1. a 2-atom Cu cluster on bare InP(110), unreacted with the surface: GGA-PBEsol (remark: the same calculation in r2SCAN+rVV10 missed its lab check; rests on an intact structure that is metastable against reacting with the surface) energy of the heaped or upright form less the flat-lying form 0.84 eV
2. SiH3F adsorbed on W(110): RPBE//rev-vdW-DF2 (remark: the same calculation in rev-vdW-DF2 missed its lab check on binding energies) harmonic free energy of adsorption at 10 Pa and 200 °C -0.93 eV, harmonic free energy of adsorption at 10 Pa and 300 °C -0.68 eV, harmonic free energy of adsorption at 10 Pa and 400 °C -0.42 eV